## bare 4H-SiC(11-20), O atom (bonded to 3 Si of the surface) of adsorbed atomic O, at a coverage of 0.93/nm²
r2SCAN on r2SCAN+rVV10 geometries results
remark: a bond of the surface opens
O Bader charge (ground state): -1.68 e
Bader charge on O in the core-hole state, including the charge of the hole: -1.01 e
core-hole-induced increase in the adsorbate's Bader electron count (overestimates CT): 0.33

## dissociation of adsorbed CoO(Me-amd) into adsorbed CoO and adsorbed Me-amd on Co(0001), Me-amd: N,N'-dimethylacetamidinate
rev-vdW-DF2 results
remark: this method missed its lab check; the saddle has no imaginary mode on a rigid slab
activation barrier relative to the adsorbed reactant: 0.74 eV

## gaseous In(dmae), name: (2-dimethylaminoethoxo)indium
binary-encounter-Bethe (BEB) theory on Hartree-Fock orbitals with an ωB97M-V threshold results
remark: this method missed its lab check
maximum of the total ionization cross section σ_ion(E) for electron collisions: 17.8 Å²

## tetragonal titanium nitride (Ti2N) in P4_2/mnm, vacancy-mediated migration of Zr, substitutional on the Ti site, paired with V_Ti
DFT (r2SCAN) results
μ(Zr) at the transition state: 0 μ_B
transition-state relaxation volume: 3.9 Å3
minimum Zr-N distance at the transition state: 2.12 Å